Computed values

PET-OMAD-S (machine-learned potential) gives triclinic Cu2In2Se2TeS (space group No. 1) a Hill shear modulus of 20.32 GPa, a Young's modulus (Voigt–Reuss–Hill average) of 54.66 GPa, a Poisson's ratio (Voigt–Reuss–Hill average) of 0.345, an isotropic aggregate V_P of 3.879 km/s, an aggregate shear-wave velocity V_S of 1.885 km/s and a Debye temperature from elastic constants of 217.2 K. MS0 predicts that tetragonal Ti5Co4Ag (space group No. 123) (remark: doubtful) has a magnetization M of 0.48 Bohr magnetons per atom. WC predicts that SrMn3O4 (space group Cmmm) has a magnetization M of 1.40 Bohr magnetons per atom. HSE06 gives monoclinic CoTeCl (space group No. 12) a computed E_g (direct) of 1.944 eV. HSE06@PBE gives monoclinic Ga2Al4P5As (space group No. 8) a computed E_g (direct) of 2.352 eV. HSE06 gives V7Ga2O6 (space group C2/m) (on the lattice of Ti7Ga2O6) a computed band-gap energy of 0.00 eV. PBEsol gives tetragonal SrCaMg2Cu4 (space group No. 123) (-2% uniaxial strain along [100]) a N(E) within ~0.4 eV of E_F of 0.432 states/eV per atom, an energy difference ΔE with respect to the unstrained lattice of 0.404 meV/atom and a uniaxial stress σ (positive in tension) of -0.282 GPa. SevenNet-0 (machine-learned potential) predicts that Co3IrGe4 (space group C2/m) has a minimum optical phonon frequency ω_min at the Γ point (imaginary modes negative) of 50.31 1/cm.